DFT results

r2SCAN+rVV10 gives polar orthorhombic (Pca21) ZrO₂ with Ga on 6.25% of the cation sites and compensating vacancies on 1.56% of the O sites ((001) film, -3% biaxial strain, one Zr₃₀Ga₂O₆₃ SQS) a mean Born effective charge of Ga of 3.55 e, a mean Born effective charge of Zr of 5.35 e and a mean Born effective charge of O of -2.66 e. r²SCAN predicts that interfacial Ti in the Mo(110)/Ta-TaN(0001) coincidence interface (Ta-terminated TaN, WC structure type) (solute occupying the most compressed Mo site, one per 1.05 nm², surface cells matched 15:14, rotated by 0.4°, TaN strained 1.4% and -0.7%) (remark: not checked against measurements; an idealized interface, with no sites tried inside the TaN) has a segregation energy from a substitutional site in bulk Mo (negative if bound) of 0.12 eV. HSE06 predicts that near-interface regular In–O bond, a-Al₂O₃ on a-InGaZn₄O₇ (2.0 Å into the amorphous InGaZn4O7 from interface 2, total charge 0, reaction: among the atoms of In-O + HF, a step that breaks In-O, Zn-F, Zn-O, Zn-O, O-H and Al-O and forms In-F, Zn-O, Zn-O, Zn-F, O-Al, Al-O and O-H) (remark: one path at one site in one model; not checked against measurements) has a reaction energy (final less initial state) of -0.67 eV. r²SCAN predicts that N on O's site near the interface of amorphous SiO2 on amorphous InGaZnO4 (model 2) (1.8 Å into the amorphous SiO2 from interface 1) (remark: one site in one model; the same calculation in HSE06 missed its lab check) has a transition level above valence band of amorphous InGaZnO4 (+2/+1) of 0.15 eV and a transition level above valence band of amorphous InGaZnO4 (+1/0) of 0.44 eV.